Computed values

Ca2AsBr (R-3m, No. 166) by perturbation theory (r2SCAN) => electronic permittivity, as AMSET was given it 5.4
Ca5Ga3 (I4/mcm, No. 140) by r2SCAN, intrinsic part, bands filled at 300 K (remark: without its moments) => spin Hall conductivity in r2SCAN 50 ħ/e S/cm